Simulation summary

the gas-phase dissociation MoI5⁻ → MoI4⁻ + I; ωB97M-V//ωB97X-D3(BJ) (remark: not checked against measurements; unsure, as CCSD(T) disagrees); E_diss at 0 K 1.52 eV
unimolecular decomposition CBr2I⁻ → I + CBr2⁻ in vacuum; ωB97M-V//ωB97X-D3(BJ) (remark: not checked against measurements); E_diss at 0 K 2.07 eV